* (11-20)-oriented rhombohedral Cd1 Hg3 Te5 Zn1 surface (space group #160), 9.1 Å film: BEEF-vdW CBM depth below vacuum 4.3 eV
* Hf3Zr2S5Se5 (space group Cm), sheet, 2 layers: r²SCAN+D3(BJ) CBM depth below vacuum 5.1 eV
* (100)-oriented tetragonal Ge1 Sc1 Se1 surface (space group #129), 7.3 Å film: N12 CBM depth below vacuum 4.5 eV
* SnSiGe2 (space group Imm2), (110) surface, 11.8 Å film, hydrogen-capped: HSE06 hybrid DFT CBM depth below vacuum 3.3 eV
* (110)-oriented cubic Au1 Ca1 Ge1 Y1 surface (space group #216), 5.0 Å film: r2SCAN meta-GGA CBM depth below vacuum 2.8 eV
* (110)-oriented orthorhombic Cu1 Mo1 O4 surface (space group #63), 14.4 Å film: HSE06 hybrid DFT CBM depth below vacuum 4.3 eV
* (100)-oriented orthorhombic Al2 In3 Sb5 surface (space group #44), 9.0 Å film: HSE06 hybrid DFT CBM depth below vacuum 3.8 eV
* (010)-oriented monoclinic Cd1 Cu2 Ge1 Se1 Te3 surface (space group #8), 12.8 Å film: N12 CBM depth below vacuum 4.3 eV
* (11-20)-oriented trigonal Al1 As2 B3 P2 surface (space group #156), 6.7 Å film: DFT (PBEsol) CBM depth below vacuum 4.4 eV
* (110)-oriented monoclinic Cu1 Ir1 S2 surface (space group #11), 12.2 Å film: HSE06 hybrid DFT CBM depth below vacuum 4.2 eV
* (100)-oriented monoclinic Cd1 K2 S4 Sn1 surface (space group #5), 17.7 Å film: HSE06 hybrid DFT CBM depth below vacuum 3.5 eV
* (11-20)-oriented trigonal Cr1 K1 O6 Os1 surface (space group #149), 5.1 Å film: DFT-LDA (remark: not the ground state) CBM depth below vacuum 4.9 eV
* Cd5S3Te2 (space group Imm2), (100) surface, 6.5 Å film: DFT-LDA CBM depth below vacuum 4.2 eV
* (100)-oriented orthorhombic Ag1 In1 Se2 surface (space group #33), 7.3 Å film: rMS-RPBEl CBM depth below vacuum 4.2 eV
* (100)-oriented tetragonal Cl3 Cs1 Sr1 surface (space group #127), 3.9 Å film: HSE06 hybrid DFT CBM depth below vacuum 1.9 eV
* Ge1 S1, substitutional Al on the Ge site (Al(Ge)) in a sheet, 1 in 16: r2SCAN meta-GGA (remark: doubtful) CBM depth below vacuum 4.1 eV